First-principles data

Formula, Symmetry, Case, Method, Result
SrCu2Al3, Cmcm, -, optB88-vdW, density of states within about 0.4 eV of the Fermi level 0.247 states/eV per atom
Ag3Cu7, R-3m, "Mn substituting for Cu (site 1 of 4), 4.76% Mn", BEEF-vdW, density of states within about 0.4 eV of the Fermi level 0.311 states/eV per atom; spin polarisation near the Fermi level -6.92 %; net spin moment of the cell 3.964 μB; largest spin moment on one atom 3.719 μB